CuInZrTe4 in Pm | r2SCAN+rVV10 | density 6.13 g/cm³ | cohesive energy 3.83 eV/atom | states at Fermi level 0.022 per eV per atom
FeSb3O6 in P21/c | r2SCAN+U+rVV10 | formation energy -1.53 eV per atom
Y4AgGa3 in P21/m | DFT-r2SCAN | density 5.78 g/cm³ | energy above competing phases 34 meV/atom | cohesive energy 4.10 eV/atom | states at Fermi level 0.64 per eV per atom
Co4Pt5Sb in P4/m, double counting: fixed, kelvin: 600 | r2SCAN+DMFT at 600 K with a fixed double counting, paramagnetic | paramagnet's gap by DMFT 0.0 eV
V2Mn2Fe2GeSi4 in Ibam, double counting: fixed, kelvin: 600 | PBEsol+DMFT at 600 K with a fixed double counting, paramagnetic | paramagnet's gap by DMFT 0.0 eV | mass enhancement by DMFT 1.80 | electronic heat capacity coefficient γ by DMFT, per formula unit 65.1 mJ/(mol K²) | paramagnet's largest lasting local moment along one axis by DMFT 0.73 μB | largest instantaneous local moment along one axis by DMFT 2.05 μB
Ni5Fe6SiO16 in P2/m | DFT-r2SCAN | largest atomic moment 3.83 μB | magnetisation 0.00 T | lead of parallel spins over the best other order -249 meV per magnetic atom
CuHf2O5 in P1 | DFT-r2SCAN | formation energy -2.98 eV per atom
Na2FePdF7 in Imma | r2SCAN+U | volume 13.5 Å³ per atom
CaAuSF in Cmme | DFT-r2SCAN | bulk modulus 73 GPa
CoNi5Si3 in Pnma | DFT-r2SCAN | shear modulus 83.6 GPa | Young's modulus 222 GPa
Ni2B in I4/mcm | DFT-r2SCAN | magnetic moment 0.00 μB per atom
Tm2S3 in P63/mcm | r2SCANh | formation energy -2.32 eV per atom
Mg2Ga2O5 in Imma, no spin | DFT-r2SCAN | volume 10.1 Å³ per atom
Li3Pm2TlSn in R3m | DFT-r2SCAN | density 6.64 g/cm³ | energy above competing phases 72 meV/atom | states at Fermi level 0.21 per eV per atom
CuNi2S4 in Fd-3m | DFT-r2SCAN | density 4.72 g/cm³ | energy above competing phases -12 meV/atom | cohesive energy 4.01 eV/atom | states at Fermi level 0.41 per eV per atom; vs expt.: density 4.76 g/cm³ (fletcherite)
ScTi3O6 in P1 | r2SCAN+U | volume 11.0 Å³ per atom
rock-salt TiN in Fm-3m | derived from r2SCAN and from the RPA on formation and cohesion (on r2SCAN's orbitals) | disagreement between the RPA's formation energy and the functional's 0.18 eV per atom
inverse spinel MnFe2O4 in P4122 | r2SCAN+U | largest atomic moment 4.12 μB | magnetisation 0.76 T | lead of parallel spins over the best other order -269 meV per magnetic atom; vs expt.: MnFe2O4 (spinel, Fd-3m): ordered moment 4.6 μB (for Mn, 4.2 K, tetrahedral A site, neutron diffraction), saturation magnetisation 0.52 T
Cu5AlO3S in P1 | r2SCAN+rVV10 | density 5.85 g/cm³ | energy above competing phases 84 meV/atom | cohesive energy 4.70 eV/atom
ScCoPd2 (101) surface in P4/mmm | DFT-PBEsol | work function 4.13 eV
La2PdGe2 in I41md | DFT-PBEsol | magnetic moment 0.00 μB per atom
Al3Sn2F17 in C2/c | DFT-r2SCAN | density 3.53 g/cm³ | energy above competing phases 41 meV/atom | cohesive energy 4.73 eV/atom
Si2Se3 in P-1 | r2SCAN+rVV10 | volume 28.1 Å³ per atom
Zr2AgSi in Cmcm | DFT-r2SCAN | volume 19.1 Å³ per atom
Al7C in P3 | DFT-r2SCAN | volume 15.1 Å³ per atom
Zr2SiO6 in P21/c | DFT-r2SCAN | density 4.99 g/cm³ | energy above competing phases 76 meV/atom | cohesive energy 7.13 eV/atom
L10 NiPt (100) surface | DFT-r2SCAN | surface energy 1.99 J/m²
Ba2CrNb4O9 in Pmmm | DFT-r2SCAN | magnetic moment 0.00 μB per atom
Cs4LiMgFe2(CN)12 (10-11) surface in R-3m | DFT-r2SCAN | surface energy 0.35 J/m²
ZnGa2TiO6 in Imm2 | DFT-r2SCAN | magnetic moment 0.00 μB per atom
NiTh5N4 (01-18) surface in R3m, no spin | DFT-r2SCAN | surface energy 1.06 J/m²
V11Mn8Al5 in P4/mmm | DFT-r2SCAN | bulk modulus 108 GPa